compound, case, theory, remark, ω_harm [cm⁻¹]
α-cristobalite SiO2(101) with 4.9 single silanols per nm², "band of the O-H stretch of weakly hydrogen-bonded OH bonded to Al and Si (one mode per cell) at the reacting site after the step O-SiMe3* + AlMe2(OiPr) → O-AlMe(OiPr)* + SiMe4 (earlier: SiMe3(NMe2) binds at O-H and loses NMe2 as HNMe2), 1.6 nm² cell", rev-vdW-DF2, such values missed their lab check in r2SCAN+rVV10; the product may have lower forms, 3440